Computed values

Q: What does SevenNet-0 (machine-learned potential) give for Ag2F5 (C2/c)?
A: The ΔH_f is -1.03 eV atom⁻¹.

Task: estimate the rVV10 result for a sheet of Ac1 O1 Sb1 Se2 (P4/nmm) (1 monolayer).
Answer: ΔH_f -1.68 eV atom⁻¹

Task: estimate the MS0 result for La2 S1 Se1 Te4 (Amm2) (remark: doubtful: it includes the strain energy of another functional's geometry).
Answer: ΔH_f -1.39 eV atom⁻¹

Task: estimate the hybrid DFT (HSE06) result for Au1 Cu1 In4 (P4/mmm) (remark: doubtful: it includes the strain energy of another functional's geometry).
Answer: ΔH_f -0.16 eV atom⁻¹

Task: estimate the DFT (r2SCAN) result for Cu3 Sb1 Te4 (I-42m) (remark: doubtful: it includes the strain energy of another functional's geometry).
Answer: ΔH_f -0.10 eV atom⁻¹

Q: What does mBEEF give for Fe1 Pt2 Zn1 (P4/mmm) (remark: doubtful: it includes the strain energy of another functional's geometry)?
A: The ΔH_f is -0.50 eV atom⁻¹.

Q: What does BEEF-vdW give for Co4 Ni1 Pt4 Rh5 (Pm) (remark: doubtful: it includes the strain energy of another functional's geometry)?
A: The ΔH_f is 0.07 eV atom⁻¹.

Q: What does optPBE-vdW give for Cs2 F6 H3 Tl1 (C2/m) (remark: doubtful: it includes the strain energy of another functional's geometry)?
A: The ΔH_f is -2.16 eV atom⁻¹.